Computed values

With r2SCAN0+SOC, we obtain for Ga₃Al₅As₈ in R3m a computed bandgap of 2.67 eV.
Calculations on TiRuPdGa in I4̄m2 (constrained to the ZrRuPdGa lattice) with HSE06 yield a DOS near EF (about ±0.2 eV) of 0.263 states/eV per atom and a mean Fermi speed of 6.797 10⁵ m/s.
Calculations on Sc2InAlN4 in R3m with PBEsol yield a θD^el of 738.4 K.
With PET-OMAD-S (machine-learned potential), we obtain for PdB in P3̄m1 a VRH shear modulus G of 77.27 GPa, a polycrystalline Young's modulus (Hill) of 202.7 GPa, a stiffness matrix element C11 of 307.4 GPa, a stiffness matrix element C12 of 88.04 GPa, a stiffness matrix element C13 of 145.1 GPa and a stiffness matrix element C33 of 243.3 GPa.